DFT results

Pb<sub>4</sub>Hf<sub>3</sub>TeO<sub>13</sub> (R3m) by DFT (r2SCAN) => density 9.22 g/cm³, energy above competing phases -11 meV/atom, cohesive energy 5.68 eV/atom
cubic AuCa3N (Pm-3m) by DFT (r2SCAN) => density 4.96 g/cm³, energy above competing phases 34 meV/atom, cohesive energy 3.74 eV/atom, states at Fermi level 0.49 per eV per atom
CaAu<sub>3</sub>Si (P4/nmm) by DFT (r2SCAN) => density 10.74 g/cm³, energy above competing phases 5 meV/atom, cohesive energy 3.96 eV/atom, states at Fermi level 0.41 per eV per atom
stoiberite (Cu<sub>5</sub>V<sub>2</sub>O<sub>10</sub>) by r2SCAN+U => density 4.88 g/cm³, energy above competing phases 9 meV/atom [expt.: density 5 g/cm³ (stoiberite, synthetic, specific gravity)]
Cu<sub>2</sub>HgSiTe<sub>2</sub>Se<sub>2</sub> (C2) by r2SCAN+rVV10 => density 6.44 g/cm³, energy above competing phases 31 meV/atom, cohesive energy 3.25 eV/atom
Th<sub>4</sub>Ge<sub>3</sub>N<sub>2</sub> (I4/mmm) by DFT (r2SCAN) => density 9.44 g/cm³, cohesive energy 6.12 eV/atom, states at Fermi level 0.56 per eV per atom
Sc7Rh2Se2 (Imm2) by r2SCAN+rVV10 => density 5.11 g/cm³, energy above competing phases -12 meV/atom, cohesive energy 5.32 eV/atom, states at Fermi level 0.65 per eV per atom
Mg<sub>2</sub>VO<sub>4</sub> (I4<sub>1</sub>/amd) by DFT (r2SCAN) => density 3.77 g/cm³, energy above competing phases 45 meV/atom, cohesive energy 5.59 eV/atom [expt.: Mg2VO4 (spinel, Fd-3m): density 3.66 g/cm³ (X-ray density)]
In<sub>2</sub>AsSe (P-3m1), no spin by r2SCAN+rVV10 => density 5.47 g/cm³, cohesive energy 3.22 eV/atom
PuCo2B2 (I4/mmm) by DFT (r2SCAN) => density 10.60 g/cm³, energy above competing phases -24 meV/atom, cohesive energy 5.42 eV/atom, states at Fermi level 0.74 per eV per atom
Rb2AgNbSe4 (Fddd) by r2SCAN+rVV10 => density 4.52 g/cm³, energy above competing phases -26 meV/atom, cohesive energy 3.88 eV/atom
SrMg<sub>3</sub>H<sub>8</sub> (Pm-3m) by DFT (r2SCAN) => density 2.20 g/cm³, cohesive energy 2.33 eV/atom, states at Fermi level 0.057 per eV per atom
hexagonal Li2O2 (P63/mmc) by DFT (r2SCAN) => density 2.39 g/cm³, energy above competing phases -34 meV/atom, cohesive energy 3.74 eV/atom [expt.: density 2.36 g/cm³ (given as specific gravity)]
LiMgAuSn (F-43m) by r2SCAN+rVV10 => density 8.02 g/cm³, energy above competing phases 66 meV/atom, cohesive energy 3.10 eV/atom, states at Fermi level 0.13 per eV per atom
AgMg2InSe4 (Pmn21) by r2SCAN+rVV10 => density 4.54 g/cm³, energy above competing phases 18 meV/atom, cohesive energy 3.50 eV/atom
BaRh<sub>2</sub>Si<sub>9</sub> (C2/c) by DFT (r2SCAN) => density 4.76 g/cm³, energy above competing phases 12 meV/atom, cohesive energy 4.96 eV/atom
SrGeSe<sub>2</sub> (Pmc2<sub>1</sub>) by r2SCAN+rVV10 => density 5.12 g/cm³, energy above competing phases 42 meV/atom, cohesive energy 4.15 eV/atom
TiSn(BO<sub>3</sub>)<sub>2</sub> (R-3) by DFT (r2SCAN) => density 4.24 g/cm³, energy above competing phases 66 meV/atom, cohesive energy 6.24 eV/atom
Ta2Co (I4/mcm) by DFT (r2SCAN) => density 15.23 g/cm³, energy above competing phases -39 meV/atom, cohesive energy 7.06 eV/atom, states at Fermi level 0.80 per eV per atom
Co<sub>5</sub>B<sub>16</sub> (Pmma) by DFT (r2SCAN) => density 5.17 g/cm³, energy above competing phases 30 meV/atom, cohesive energy 5.95 eV/atom, states at Fermi level 0.20 per eV per atom
UCo5 (F-43m) by DFT (r2SCAN) => density 11.27 g/cm³, energy above competing phases 100 meV/atom, cohesive energy 4.80 eV/atom, states at Fermi level 1.31 per eV per atom
Au<sub>7</sub>CdAl<sub>2</sub> (I4/mmm) by DFT (r2SCAN) => density 14.09 g/cm³, energy above competing phases 3 meV/atom, cohesive energy 3.45 eV/atom, states at Fermi level 0.29 per eV per atom
Al<sub>2</sub>GeS (I-42d) by DFT (r2SCAN) => density 3.02 g/cm³, energy above competing phases 41 meV/atom, cohesive energy 4.01 eV/atom
HfCoSi (Pnma) by DFT (r2SCAN) => density 10.25 g/cm³, energy above competing phases -50 meV/atom, cohesive energy 6.06 eV/atom, states at Fermi level 0.40 per eV per atom